Simulation summary

intermetallic Ba$_2$Sr (space group P$\bar{3}$m1) / r2SCAN / ⟨V$_{Bader}$⟩(Ba): 60.1 Å³ / ⟨V$_{Bader}$⟩(Sr): 68.4 Å³
intermetallic Sc$_2$Mg$_2$Ni$_3$ (space group R$\bar{3}$m) / r2SCAN / spectral width of the hyperbolic regime: 0.00 eV / absorptive part ε$_2$ of the interband dielectric function averaged from 800 to 2500 nm: 36